Computed values

diffusive transport of zirconium along the Cu(111)/TiN(111) coincidence interface (TiN terminated by N), 4:3 surface unit cells, twist angle 30°, in-plane strain in TiN of -2.4% and -2.4%
functional: RPBE
remark: the same calculation in r2SCAN missed its lab check; an idealized interface; may depend on the cell's width
energy difference between the Zr interstitial or interstitialcy and the most stable state of Zr there: 2.32 eV